Relaxed structures from a DFT study of W(CH3)6 adsorbed on Si-terminated tetragonal WSi2(112) precovered with 4.8 CH3 per nm²

They can include metastable forms and reference structures, such as a clean host or a free molecule. Learned potentials proposed many of the starting structures, and made any amorphous part.

A slab (C12H36Si60W25), relaxed in rev-vdW-DF2 with the first 48 atoms held:
133
Lattice="12.8777 0 0 -3.2607 9.6582 0 0 0 30" pbc="T T F"
Si 3.079 3.092 6
Si 9.518 3.092 6
Si -0.154 6.311 6
Si 6.285 6.311 6
Si 3.051 9.531 6
Si 9.49 9.531 6
Si 5.51 2.3 6.67
Si 11.949 2.3 6.67
Si 2.276 5.519 6.67
Si 8.715 5.519 6.67
Si -0.957 8.739 6.67
Si 5.482 8.739 6.67
W 1.479 1.485 7.321
W 7.918 1.485 7.321
W 4.685 4.705 7.321
W 11.124 4.705 7.321
W 1.451 7.924 7.321
W 7.89 7.924 7.321
Si 3.887 0.671 7.973
Si 10.326 0.671 7.973
Si 0.654 3.89 7.973
Si 7.093 3.89 7.973
Si 3.86 7.109 7.973
Si 10.299 7.109 7.973
Si 3.085 3.098 8.643
Si 9.524 3.098 8.643
Si -0.148 6.317 8.643
Si 6.29 6.317 8.643
Si 3.057 9.537 8.643
Si 9.496 9.537 8.643
W 5.493 2.283 9.294
W 11.932 2.283 9.294
W 2.26 5.503 9.294
W 8.699 5.503 9.294
W -0.973 8.722 9.294
W 5.465 8.722 9.294
Si 1.462 1.468 9.946
Si 7.901 1.468 9.946
Si 4.668 4.688 9.946
Si 11.107 4.688 9.946
Si 1.435 7.907 9.946
Si 7.874 7.907 9.946
Si 3.893 0.676 10.616
Si 10.332 0.676 10.616
Si 0.66 3.896 10.616
Si 7.099 3.896 10.616
Si 3.866 7.115 10.616
Si 10.304 7.115 10.616
W 3.086 3.1 11.261
W 9.525 3.1 11.258
W -0.147 6.319 11.258
W 6.291 6.32 11.259
W 3.058 9.539 11.258
W 9.497 9.539 11.259
Si 5.509 2.301 11.884
Si 11.948 2.301 11.889
Si 2.276 5.52 11.889
Si 8.715 5.521 11.887
Si -0.958 8.74 11.887
Si 5.482 8.74 11.889
Si 1.455 1.463 12.796
Si 7.892 1.462 12.794
Si 4.66 4.681 12.796
Si 11.098 4.681 12.793
Si 1.426 7.9 12.791
Si 7.865 7.901 12.796
W 3.907 0.69 13.141
W 10.344 0.691 13.14
W 0.673 3.91 13.14
W 7.113 3.911 13.135
W 3.878 7.13 13.139
W 10.318 7.129 13.139
Si 3.046 3.059 13.877
Si 9.484 3.06 13.871
Si -0.189 6.277 13.869
Si 6.25 6.279 13.871
Si 3.017 9.495 13.87
Si 9.457 9.498 13.873
Si 5.567 2.34 14.493
Si 11.989 2.35 14.512
Si 2.312 5.577 14.512
Si 8.758 5.567 14.51
Si -0.905 8.774 14.506
Si 5.52 8.791 14.513
C 5.604 2.325 16.392
C 11.974 2.349 16.414
C 2.292 5.589 16.414
C 8.742 5.559 16.413
C -0.92 8.751 16.408
C 5.498 8.781 16.416
H 6.623 2.073 16.728
H 2.074 0.095 16.778
H 8.514 0.134 16.783
H 4.894 1.596 16.809
H 11.255 1.621 16.819
H 0.105 2.111 16.788
H 5.363 3.331 16.773
H 11.711 3.357 16.776
H 8.021 4.833 16.817
H 1.573 4.864 16.824
H 9.75 5.312 16.785
H 3.299 5.354 16.795
H 2.029 6.6 16.768
H 8.484 6.566 16.779
H -1.634 8.014 16.803
H 4.766 8.064 16.815
H 0.092 8.51 16.775
H 6.501 8.52 16.792
H 2.877 2.457 17.862
H 5.358 0.136 18.71
H 1.874 1.322 18.814
H 4.27 4.133 18.776
C 2.439 2.273 18.856
H 1.732 3.084 19.081
H 6.33 2.219 19.226
H 0.464 9.223 19.178
C 4.639 0.076 19.538
C 4.18 4.023 19.869
H 3.24 4.515 20.178
W 3.913 1.903 20.348
C 6.082 2.183 20.302
H 5.019 4.539 20.349
H 1.818 9.118 20.34
H 6.577 1.298 20.735
H 6.479 3.083 20.783
H 2.095 0.165 21.072
C 2.55 0.968 21.684
H 1.748 1.661 21.982
C 4.371 2.824 22.275
H 5.089 3.65 22.271
H 2.976 0.516 22.59
H 3.436 3.163 22.749
H 4.782 2.004 22.89

A slab (C12H36Si60W25), relaxed in rev-vdW-DF2 with the first 48 atoms held:
133
Lattice="12.8777 0 0 -3.2607 9.6582 0 0 0 30" pbc="T T F"
Si 3.079 3.092 6
Si 9.518 3.092 6
Si -0.154 6.311 6
Si 6.285 6.311 6
Si 3.051 9.531 6
Si 9.49 9.531 6
Si 5.51 2.3 6.67
Si 11.949 2.3 6.67
Si 2.276 5.519 6.67
Si 8.715 5.519 6.67
Si -0.957 8.739 6.67
Si 5.482 8.739 6.67
W 1.479 1.485 7.321
W 7.918 1.485 7.321
W 4.685 4.705 7.321
W 11.124 4.705 7.321
W 1.451 7.924 7.321
W 7.89 7.924 7.321
Si 3.887 0.671 7.973
Si 10.326 0.671 7.973
Si 0.654 3.89 7.973
Si 7.093 3.89 7.973
Si 3.86 7.109 7.973
Si 10.299 7.109 7.973
Si 3.085 3.098 8.643
Si 9.524 3.098 8.643
Si -0.148 6.317 8.643
Si 6.29 6.317 8.643
Si 3.057 9.537 8.643
Si 9.496 9.537 8.643
W 5.493 2.283 9.294
W 11.932 2.283 9.294
W 2.26 5.503 9.294
W 8.699 5.503 9.294
W -0.973 8.722 9.294
W 5.465 8.722 9.294
Si 1.462 1.468 9.946
Si 7.901 1.468 9.946
Si 4.668 4.688 9.946
Si 11.107 4.688 9.946
Si 1.435 7.907 9.946
Si 7.874 7.907 9.946
Si 3.893 0.676 10.616
Si 10.332 0.676 10.616
Si 0.66 3.896 10.616
Si 7.099 3.896 10.616
Si 3.866 7.115 10.616
Si 10.304 7.115 10.616
W 3.086 3.101 11.259
W 9.524 3.1 11.258
W -0.147 6.319 11.258
W 6.291 6.319 11.261
W 3.057 9.539 11.258
W 9.497 9.539 11.258
Si 5.508 2.302 11.889
Si 11.948 2.302 11.888
Si 2.275 5.521 11.889
Si 8.713 5.523 11.886
Si -0.957 8.741 11.887
Si 5.483 8.738 11.887
Si 1.453 1.463 12.793
Si 7.891 1.463 12.789
Si 4.659 4.683 12.796
Si 11.097 4.682 12.792
Si 1.425 7.901 12.792
Si 7.863 7.9 12.803
W 3.905 0.691 13.14
W 10.345 0.693 13.137
W 0.671 3.911 13.141
W 7.112 3.909 13.141
W 3.877 7.132 13.14
W 10.319 7.131 13.135
Si 3.043 3.062 13.872
Si 9.484 3.057 13.87
Si -0.189 6.28 13.871
Si 6.248 6.28 13.88
Si 3.011 9.502 13.869
Si 9.456 9.498 13.87
Si 11.992 2.347 14.513
Si 5.548 2.353 14.512
Si 8.783 5.546 14.496
Si 2.31 5.578 14.511
Si -0.914 8.786 14.511
Si 5.489 8.827 14.501
C 5.529 2.338 16.415
C 11.973 2.332 16.416
C 8.813 5.545 16.396
C 2.293 5.573 16.414
C -0.932 8.775 16.415
C 5.473 8.856 16.403
H 8.552 0.229 16.747
H 9.849 5.39 16.742
H 2.072 0.124 16.782
H 4.816 1.599 16.811
H 11.255 1.6 16.814
H 0.103 2.089 16.789
H 6.538 2.106 16.793
H 5.253 3.339 16.784
H 11.708 3.336 16.787
H 8.173 4.757 16.82
H 1.567 4.851 16.816
H 3.299 5.324 16.788
H 8.476 6.528 16.763
H 2.04 6.583 16.778
H -1.657 8.05 16.814
H 4.7 8.191 16.815
H 0.074 8.524 16.788
H 6.46 8.542 16.777
H 6.072 5.751 17.825
H 8.442 8.026 18.72
H 7.339 3.958 18.813
C 5.579 5.856 18.806
H 4.969 6.78 18.78
H 4.907 5 18.957
H 9.412 5.926 19.236
H 6.8 8.581 19.177
C 7.714 8.074 19.542
C 7.276 4.113 19.902
H 6.341 3.639 20.254
C 9.169 5.978 20.314
W 6.997 6.24 20.343
H 8.142 8.691 20.349
H 8.123 3.612 20.383
H 9.664 6.871 20.729
H 9.57 5.086 20.805
H 5.149 7.955 21.041
C 5.596 7.149 21.655
H 4.795 6.439 21.916
H 8.18 4.525 22.295
C 7.455 5.346 22.283
H 5.986 7.592 22.581
H 6.525 5.012 22.771
H 7.864 6.184 22.876

A slab (C12H36Si60W25), relaxed in rev-vdW-DF2 with the first 48 atoms held:
133
Lattice="12.8777 0 0 -3.2607 9.6582 0 0 0 30" pbc="T T F"
Si 3.079 3.092 6
Si 9.518 3.092 6
Si -0.154 6.311 6
Si 6.285 6.311 6
Si 3.051 9.531 6
Si 9.49 9.531 6
Si 5.51 2.3 6.67
Si 11.949 2.3 6.67
Si 2.276 5.519 6.67
Si 8.715 5.519 6.67
Si -0.957 8.739 6.67
Si 5.482 8.739 6.67
W 1.479 1.485 7.321
W 7.918 1.485 7.321
W 4.685 4.705 7.321
W 11.124 4.705 7.321
W 1.451 7.924 7.321
W 7.89 7.924 7.321
Si 3.887 0.671 7.973
Si 10.326 0.671 7.973
Si 0.654 3.89 7.973
Si 7.093 3.89 7.973
Si 3.86 7.109 7.973
Si 10.299 7.109 7.973
Si 3.085 3.098 8.643
Si 9.524 3.098 8.643
Si -0.148 6.317 8.643
Si 6.29 6.317 8.643
Si 3.057 9.537 8.643
Si 9.496 9.537 8.643
W 5.493 2.283 9.294
W 11.932 2.283 9.294
W 2.26 5.503 9.294
W 8.699 5.503 9.294
W -0.973 8.722 9.294
W 5.465 8.722 9.294
Si 1.462 1.468 9.946
Si 7.901 1.468 9.946
Si 4.668 4.688 9.946
Si 11.107 4.688 9.946
Si 1.435 7.907 9.946
Si 7.874 7.907 9.946
Si 3.893 0.676 10.616
Si 10.332 0.676 10.616
Si 0.66 3.896 10.616
Si 7.099 3.896 10.616
Si 3.866 7.115 10.616
Si 10.304 7.115 10.616
W 3.086 3.1 11.259
W 9.524 3.1 11.258
W -0.147 6.319 11.259
W 6.291 6.319 11.261
W 3.058 9.538 11.258
W 9.497 9.539 11.259
Si 5.509 2.301 11.888
Si 11.948 2.301 11.888
Si 2.276 5.521 11.889
Si 8.713 5.522 11.886
Si -0.957 8.74 11.887
Si 5.482 8.739 11.888
Si 1.454 1.462 12.793
Si 7.892 1.461 12.792
Si 4.66 4.683 12.795
Si 11.098 4.681 12.793
Si 1.426 7.9 12.793
Si 7.864 7.9 12.799
W 3.905 0.69 13.139
W 10.345 0.692 13.138
W 0.672 3.91 13.141
W 7.112 3.909 13.142
W 3.878 7.13 13.139
W 10.319 7.13 13.136
Si 3.045 3.06 13.872
Si 9.485 3.056 13.87
Si -0.188 6.279 13.871
Si 6.251 6.279 13.879
Si 3.015 9.498 13.869
Si 9.457 9.498 13.871
Si 5.549 2.347 14.508
Si 11.993 2.345 14.511
Si 8.783 5.547 14.497
Si 2.321 5.568 14.512
Si -0.912 8.784 14.509
Si 5.512 8.801 14.507
C 5.522 2.312 16.409
C 11.973 2.334 16.415
C 8.821 5.536 16.399
C 2.308 5.564 16.415
C -0.93 8.773 16.413
C 5.495 8.818 16.407
H 9.856 5.359 16.734
H 2.078 0.123 16.781
H 8.513 0.176 16.759
H 4.782 1.595 16.793
H 11.252 1.605 16.814
H 6.521 2.032 16.783
H 0.102 2.089 16.789
H 5.286 3.318 16.793
H 11.712 3.34 16.782
H 1.594 4.832 16.818
H 8.165 4.757 16.815
H 3.319 5.332 16.789
H 8.502 6.521 16.777
H 2.04 6.57 16.778
H -1.658 8.051 16.812
H 4.764 8.106 16.818
H 0.075 8.519 16.787
H 6.497 8.561 16.786
H 6.169 5.524 17.964
H 7.325 3.547 18.619
H 5.003 6.579 18.812
C 5.594 5.66 18.898
H 8.047 7.612 18.872
H 4.908 4.803 19.003
H 9.517 5.795 19.332
H 6.389 8.106 19.334
C 7.129 3.625 19.697
C 7.3 7.608 19.683
H 6.21 3.062 19.925
H 7.968 3.145 20.237
C 9.188 5.866 20.382
W 7.085 5.59 20.501
H 7.718 8.192 20.525
H 4.934 7.461 20.722
H 9.604 6.783 20.82
H 9.599 4.994 20.927
C 5.41 6.709 21.36
H 4.66 5.935 21.608
H 5.725 7.186 22.302
C 7.062 4.977 22.535
H 7.797 4.151 22.573
H 6.105 4.61 22.927
H 7.425 5.783 23.193

A slab (C12H36Si60W25), relaxed in rev-vdW-DF2 with the first 48 atoms held:
133
Lattice="12.8777 0 0 -3.2607 9.6582 0 0 0 30" pbc="T T F"
Si 3.079 3.092 6
Si 9.518 3.092 6
Si -0.154 6.311 6
Si 6.285 6.311 6
Si 3.051 9.531 6
Si 9.49 9.531 6
Si 5.51 2.3 6.67
Si 11.949 2.3 6.67
Si 2.276 5.519 6.67
Si 8.715 5.519 6.67
Si -0.957 8.739 6.67
Si 5.482 8.739 6.67
W 1.479 1.485 7.321
W 7.918 1.485 7.321
W 4.685 4.705 7.321
W 11.124 4.705 7.321
W 1.451 7.924 7.321
W 7.89 7.924 7.321
Si 3.887 0.671 7.973
Si 10.326 0.671 7.973
Si 0.654 3.89 7.973
Si 7.093 3.89 7.973
Si 3.86 7.109 7.973
Si 10.299 7.109 7.973
Si 3.085 3.098 8.643
Si 9.524 3.098 8.643
Si -0.148 6.317 8.643
Si 6.29 6.317 8.643
Si 3.057 9.537 8.643
Si 9.496 9.537 8.643
W 5.493 2.283 9.294
W 11.932 2.283 9.294
W 2.26 5.503 9.294
W 8.699 5.503 9.294
W -0.973 8.722 9.294
W 5.465 8.722 9.294
Si 1.462 1.468 9.946
Si 7.901 1.468 9.946
Si 4.668 4.688 9.946
Si 11.107 4.688 9.946
Si 1.435 7.907 9.946
Si 7.874 7.907 9.946
Si 3.893 0.676 10.616
Si 10.332 0.676 10.616
Si 0.66 3.896 10.616
Si 7.099 3.896 10.616
Si 3.866 7.115 10.616
Si 10.304 7.115 10.616
W 3.086 3.1 11.258
W 9.525 3.099 11.261
W -0.148 6.32 11.259
W 6.292 6.319 11.258
W 3.058 9.539 11.259
W 9.497 9.539 11.259
Si 5.51 2.3 11.887
Si 11.947 2.302 11.888
Si 2.276 5.521 11.887
Si 8.716 5.519 11.889
Si -0.958 8.74 11.888
Si 5.481 8.741 11.887
Si 1.453 1.462 12.793
Si 7.892 1.462 12.8
Si 4.659 4.681 12.789
Si 11.098 4.681 12.797
Si 1.426 7.902 12.794
Si 7.865 7.9 12.79
W 3.905 0.691 13.139
W 10.346 0.69 13.142
W 0.674 3.911 13.138
W 7.111 3.911 13.14
W 3.879 7.128 13.137
W 10.317 7.13 13.139
Si 3.043 3.061 13.87
Si 9.485 3.058 13.876
Si -0.188 6.279 13.871
Si 6.251 6.276 13.869
Si 3.017 9.497 13.873
Si 9.457 9.496 13.872
Si 12.011 2.334 14.507
Si 5.534 2.363 14.505
Si 2.32 5.569 14.509
Si 8.757 5.57 14.511
Si -0.913 8.788 14.512
Si 5.545 8.761 14.501
C 5.52 2.347 16.407
C 12.029 2.332 16.408
C 2.315 5.566 16.413
C 8.739 5.581 16.414
C 5.512 8.715 16.402
C -0.924 8.782 16.415
H 8.446 0.037 16.785
H 2.072 0.13 16.78
H 4.769 1.649 16.806
H 11.372 1.556 16.828
H 6.518 2.051 16.767
H 0.181 2.159 16.761
H 11.704 3.318 16.78
H 5.311 3.364 16.781
H 1.594 4.843 16.822
H 8.012 4.863 16.823
H 3.325 5.316 16.779
H 9.743 5.328 16.791
H 2.064 6.575 16.778
H 8.489 6.594 16.769
H 4.826 7.939 16.773
H -1.64 8.052 16.82
H 0.086 8.543 16.785
H 6.526 8.518 16.787
H 9.044 2.037 17.813
H 3.361 9.197 18.645
H 10.475 0.374 18.681
H 7.752 2.919 18.682
C 8.733 2.419 18.797
H 9.463 3.18 19.116
H 5.998 1.124 19.189
H 5.31 8.096 19.299
C 6.538 0.212 19.51
C 10.463 0.624 19.756
H 11 1.579 19.885
W 8.368 0.953 20.297
C 5.364 8.436 20.348
H 2.672 9.373 20.285
H 7.74 9.499 20.302
H 6.29 8.055 20.793
H 4.505 8.003 20.889
H 6.668 2.819 20.978
C 7.44 2.342 21.613
H 8.128 3.128 21.959
C 9.345 0.576 22.213
H 6.879 9.481 22.226
H 6.943 1.902 22.488
H 9.757 1.533 22.574
H 8.553 0.266 22.917

A slab (C12H36Si60W25), relaxed in rev-vdW-DF2 with the first 48 atoms held:
133
Lattice="12.8777 0 0 -3.2607 9.6582 0 0 0 30" pbc="T T F"
Si 3.079 3.092 6
Si 9.518 3.092 6
Si -0.154 6.311 6
Si 6.285 6.311 6
Si 3.051 9.531 6
Si 9.49 9.531 6
Si 5.51 2.3 6.67
Si 11.949 2.3 6.67
Si 2.276 5.519 6.67
Si 8.715 5.519 6.67
Si -0.957 8.739 6.67
Si 5.482 8.739 6.67
W 1.479 1.485 7.321
W 7.918 1.485 7.321
W 4.685 4.705 7.321
W 11.124 4.705 7.321
W 1.451 7.924 7.321
W 7.89 7.924 7.321
Si 3.887 0.671 7.973
Si 10.326 0.671 7.973
Si 0.654 3.89 7.973
Si 7.093 3.89 7.973
Si 3.86 7.109 7.973
Si 10.299 7.109 7.973
Si 3.085 3.098 8.643
Si 9.524 3.098 8.643
Si -0.148 6.317 8.643
Si 6.29 6.317 8.643
Si 3.057 9.537 8.643
Si 9.496 9.537 8.643
W 5.493 2.283 9.294
W 11.932 2.283 9.294
W 2.26 5.503 9.294
W 8.699 5.503 9.294
W -0.973 8.722 9.294
W 5.465 8.722 9.294
Si 1.462 1.468 9.946
Si 7.901 1.468 9.946
Si 4.668 4.688 9.946
Si 11.107 4.688 9.946
Si 1.435 7.907 9.946
Si 7.874 7.907 9.946
Si 3.893 0.676 10.616
Si 10.332 0.676 10.616
Si 0.66 3.896 10.616
Si 7.099 3.896 10.616
Si 3.866 7.115 10.616
Si 10.304 7.115 10.616
W 3.086 3.1 11.26
W 9.524 3.1 11.258
W -0.147 6.319 11.257
W 6.291 6.32 11.259
W 3.058 9.539 11.259
W 9.497 9.539 11.26
Si 5.509 2.302 11.887
Si 11.948 2.301 11.889
Si 2.276 5.52 11.888
Si 8.715 5.521 11.887
Si -0.958 8.741 11.886
Si 5.482 8.74 11.889
Si 1.454 1.463 12.797
Si 7.892 1.462 12.793
Si 4.659 4.682 12.796
Si 11.097 4.681 12.792
Si 1.426 7.9 12.792
Si 7.865 7.902 12.795
W 3.907 0.69 13.14
W 10.344 0.691 13.14
W 0.673 3.911 13.139
W 7.113 3.911 13.138
W 3.878 7.13 13.139
W 10.318 7.129 13.137
Si 3.045 3.06 13.876
Si 9.482 3.061 13.871
Si -0.189 6.276 13.868
Si 6.25 6.28 13.872
Si 3.017 9.498 13.872
Si 9.456 9.499 13.874
Si 5.56 2.346 14.503
Si 11.979 2.36 14.51
Si 2.312 5.577 14.511
Si 8.757 5.571 14.509
Si -0.905 8.772 14.5
Si 5.519 8.793 14.512
C 5.566 2.333 16.405
C 11.966 2.366 16.411
C 2.291 5.588 16.414
C 8.751 5.568 16.413
C -0.907 8.731 16.401
C 5.504 8.788 16.415
H 2.103 0.074 16.787
H 8.513 0.139 16.78
H 4.854 1.598 16.808
H 11.257 1.634 16.825
H 0.1 2.138 16.783
H 6.58 2.091 16.764
H 5.302 3.337 16.778
H 11.697 3.373 16.769
H 8.026 4.848 16.82
H 1.554 4.882 16.823
H 3.292 5.323 16.792
H 9.759 5.313 16.779
H 2.055 6.606 16.767
H 8.505 6.578 16.778
H -1.628 8.001 16.798
H 4.777 8.068 16.818
H 0.105 8.473 16.755
H 6.51 8.536 16.788
H 2.429 2.072 17.847
H 0.714 0.642 18.706
H 1.401 9.288 18.743
H 3.523 3.068 18.84
C 2.569 2.506 18.85
H 1.752 3.217 19.039
H 5.263 1.219 19.302
H -0.642 8.252 19.261
C 4.718 0.305 19.608
C 0.774 0.769 19.8
H 0.27 1.718 20.057
C -0.669 8.527 20.331
H -3.027 9.604 20.279
W 2.871 1.039 20.363
H 2.042 9.469 20.401
H 0.19 8.045 20.827
H -1.595 8.138 20.768
H 4.583 2.86 21.148
C 3.756 2.407 21.729
H 3.052 3.209 21.998
H -2.212 9.536 22.226
C 1.872 0.599 22.255
H 1.507 1.539 22.7
H 4.171 1.982 22.652
H 2.665 0.201 22.913
